Formula  Space group  Method  Volume [Å³ per atom]
Lu2YMg3  P4/mmm  r2SCAN meta-GGA  26.4
Br₄Cs₂Pb  I4/mmm  r2SCAN+rVV10  43.8